Computed values

optB86b-vdW gives In₂Se₃ (P6₃mc, hexagonal) an energy per unit area required to peel a layer from the bulk of 21.4 meV/Å².